Computed values

Formula & Symmetry & System & Theory & Remark & Result \\
\hline
NaMnH$_3$ & Pm-3m & biaxial ε$_∥$ = +1.5%, (111) plane & SevenNet-0 (machine-learned potential) & not the ground state & strain energy per atom 1.160 meV/atom; average in-plane normal stress (+ tensile, − compressive) 1.344 GPa \\
3C-SiC & F-43m & +3% uniaxial strain along [110], other dimensions held & SevenNet-l3i5 (machine-learned potential) & - & strain energy per atom 11.42 meV/atom; uniaxial stress (tension positive) 11.48 GPa \\
Bi$_3$Se$_4$ & R-3m & -0.8% uniaxial strain parallel to [1-100] & r2SCAN+rVV10 & doubtful & strain energy per atom -0.120 meV/atom \\
ordered Si$_{0.125}$Ge$_{0.875}$ & P3m1 & -3% uniaxial strain parallel to [0001] & Tersoff (force field) & - & strain energy per atom 10.14 meV/atom; uniaxial stress (tension positive) -4.880 GPa \\
FeNiP & Pm & -2% biaxial strain in the (010) plane & PET-OMat-S (machine-learned potential) & - & strain energy per atom 8.531 meV/atom; average in-plane normal stress (+ tensile, − compressive) -6.920 GPa \\
NiAs-type CrTe & - & +0.75% [11-20]/[0001] shear strain & PET-OMat-S (machine-learned potential) & - & strain energy per atom 0.100 meV/atom; shear stress 0.183 GPa \\
ordered GaSe$_{0.875}$S$_{0.125}$ & P3m1 & biaxial ε$_∥$ = -0.5%, (0001) plane & PBE+D3(BJ) & - & strain energy per atom 0.513 meV/atom; average in-plane normal stress (+ tensile, − compressive) -0.578 GPa \\
ordered Sc$_{0.5}$In$_{0.5}$N & R-3m & +1.6% (0001) biaxial strain, out-of-plane dimension fixed & PET-OMat-S+D3(BJ) (machine-learned potential) & - & strain energy per atom 8.462 meV/atom; average in-plane normal stress (+ tensile, − compressive) 6.926 GPa \\
ordered Ta$_{0.5}$Nb$_{0.5}$W & P2/m & biaxial ε$_∥$ = +1%, (001) plane & MACE-MPA-0 (machine-learned potential) & - & strain energy per atom 3.497 meV/atom; average in-plane normal stress (+ tensile, − compressive) 3.276 GPa \\
GaAl$_2$F$_9$ & P4/mmm & -0.5% uniaxial strain parallel to [110] & PBEsol & - & strain energy per atom 0.207 meV/atom; uniaxial stress (tension positive) -0.678 GPa \\
ordered CoGe$_{0.25}$Si$_{0.75}$ & R3 & -2.25% (0001) biaxial strain, out-of-plane dimension fixed & PBE & - & strain energy per atom 18.98 meV/atom; average in-plane normal stress (+ tensile, − compressive) -12.30 GPa \\
anosovite-type Ta$_3$N$_5$ & - & biaxial ε$_∥$ = +0.8%, (001) plane & PET-OMat-S (machine-learned potential) & - & strain energy per atom 2.456 meV/atom; average in-plane normal stress (+ tensile, − compressive) 3.730 GPa \\